Calculated properties

Compound & Space group & System & Theory & Remark & Result \\
\hline
unmodified tantalum (110) & - & ordered monolayer of the thiol C12H10S (R-SH → RS* + ½ H2, R = biphenyl-4-yl) & BEEF-vdW on rev-vdW-DF2 geometries & not checked against measurements; a small difference, which magnifies errors; at one density or more, a packing with broken molecules is lower, so the layer may not last & ΔE$_{rxn}$ per additional molecule for a coverage change from 3.72 to 4.35 nm⁻² (exothermic if negative) -2.6 eV \\
reaction HfCp2(NH)* → HfCp(NH)* + (Cp)* on Hf/N-terminated HfN(100) & - & - & optB88-vdW//rev-vdW-DF2 & the same calculation in rev-vdW-DF2 missed its lab check; an adsorbate's ring lies on the surface, and has nearly left its metal & activation energy from the adsorbed reactant 0.17 eV \\
reaction Rh(CH2CHCHCH2)(Cp)* → Rh(CH2CHCHCH)(Cp)* + H* on Rh(111) precovered with 10.2 O per nm² & - & lateral cell area: 1.57 nm² & rev-vdW-DF2 & this method missed its lab check on clean surfaces' barriers; it binds differently on the clean surface & ΔE$_a$,app (covered − clean), with gas-phase reference states 2.08 eV \\
monoclinic ZrO2 & P21/c & Ga on Zr's site next to Ta on Zr's site, charge +1, spin 1/2, about C1 symmetry, nucleus: O with 1 Ga at 2.15 Å and 2 Zr at 2.27 to 2.30 Å, with the most spin & HSE06 hybrid DFT & a lower, rearranged state exists & p contribution to the site's PAW-sphere spin magnetisation 0.703 electrons \\
surface-fluorinated ($\bar{1}$11)-oriented monoclinic HfO$_2$ (fluorine areal density 18.3 nm⁻²) & - & surface F atom (bonded to Hf; 0.5 Å below the adsorbate-free surface's top heavy atom) beside intact adsorbed CF3COOH, adsorbed at an areal density of 0.76/nm² & r²SCAN on r²SCAN+rVV10 geometries & the surface is metastable, as it has a lower form; a bond of the surface opens & ground-state q$_{Bader}$(F) -0.68 e; Bader charge on F in the core-hole state, including the charge of the hole 0.04 e \\
Si vacancy near the Si$_2$N$_2$O/Si(001) interface & - & 4-fold Si-coordinated site in Si, 9.0 Å away from interface 2, E$_F$ = E$_V$(Si), μ from elemental Si & HSE06 hybrid DFT & one site in one model; a broken-symmetry spin state; not checked against measurements & E^f (q = 0) 4.09 eV \\
amorphous oxide with a metal composition of In:Ga:Zn = 2:1:3 & - & O atom (neighbours Zn at 1.94 Å (which has 5 O), Zn at 2.01 Å (4 O), In at 2.21 Å (6 O), In at 2.21 Å (5 O); 3.73 Å from the defect) at an O vacancy (charge 0; the missing O was bonded to 1 Ga and 3 Zn; nearest metals Ga at 1.6 Å, Zn at 1.7 Å, Zn at 1.9 Å, Zn at 2.4 Å and Zn at 3.4 Å), spectrum broadened by 1 eV, photon energies calibrated using the experimental ZnO peak & r²SCAN with a full core hole & such values missed their lab check; a learned potential made the glass & onset energy of the oxygen K-edge NEXAFS spectrum at the 0.25 Mb level 531.68 eV; center of gravity of the O K-edge absorption from 528 to 548 eV 538.32 eV; energy position of peak 1 of 3 in the O K-edge X-ray absorption near-edge structure 533.5 eV; photon energy of O K-edge absorption peak 2 of 3 537.9 eV; O K-edge XANES peak position (peak 3 of 3) 544.6 eV \\
single Co adatom on Ru(0001) with Zn in a quarter of its top layer & - & - & r²SCAN+rVV10 & not checked against measurements; the slab's magnetism may be an artefact; the added element's arrangement is assumed & lowest hopping diffusion barrier 0.510 eV \\
amorphous As2Se3 & - & reaction As-Se + NH3 → As-NH2 + H-Se of one molecule with one As-Se bond, at one 2.42 Å bond picked as typical, with the attacked As bonded to 3 Se, and the leaving Se to 2 As at an angle of 100° to the bond & r²SCAN+rVV10 & this method missed its lab check on reaction energies; a learned potential made the glass & ΔG of reaction at 25 °C, 1 bar per gas 1.66 eV; ΔG of reaction at 400 °C, 1 bar per gas 2.23 eV; ΔG of reaction at 900 °C, 1 bar per gas 2.92 eV \\
TiSi$_2$ & P6$_2$22 & C40 phase, under uniaxial tensile stress along [2$\bar{1}$$\bar{1}$0] & DFT (PBEsol) & - & true stress σ at a tensile strain of 1% 3.16 GPa; true stress σ at a tensile strain of 2.5% 7.54 GPa; true stress σ at a tensile strain of 5% 13.8 GPa; true stress σ at a tensile strain of 7.5% 18.8 GPa; true stress σ at a tensile strain of 10% 22.6 GPa; true stress σ at a tensile strain of 12.5% 25.2 GPa \\
H-passivated Si$_{0.5}$Ge$_{0.5}$(100)-2×1 (one H on every dimer atom) after an uptake of 4.9 HCl/nm² & - & recoil ejection of SiHCl2 from the surface, SiHCl$_2$ launched as a whole with 2.918 eV along the outward normal, its Si having 1 bond to surface Ge and lying 2.42 Å below the outermost atom, 1.22 nm² surface cell, T = 0 K, single trajectory & r²SCAN molecular dynamics & may be off, as the trajectory didn't conserve energy well & E$_{kin}$,⊥(SiHCl$_2$) at t = 22.79 fs 2.40 eV; E$_{kin}$,⊥(SiHCl$_2$) at t = 49.19 fs 1.56 eV; E$_{kin}$,⊥(SiHCl$_2$) at t = 82.19 fs 0.80 eV; E$_{kin}$,⊥(SiHCl$_2$) at t = 132.79 fs 0.28 eV; E$_{kin}$,⊥(SiHCl$_2$) at t = 220.79 fs 0.11 eV; E$_{kin}$,⊥(SiHCl$_2$) at t = 352.79 fs 0.05 eV \\
additional S atom in a-Ti$_{42}$Si$_8$N$_{50}$ & - & in one cell, at the highest saddle of the easiest endless path, with nearby atoms N 2.07, Si 2.14, Ti 2.29, Ti 2.55 Å away, without zero-point energy & PBEsol on rescaled r²SCAN geometries & not checked against measurements; a cell of the glass isn't fully settled; the settled glass's own saddles weren't calculated, which makes the barrier unsure; a most stable site has a host atom moved to another place, and a lower one may have been missed; for H in metallic glasses such barriers are mostly above the measured ones; a learned potential made the glass & diffusion barrier 2.96 eV \\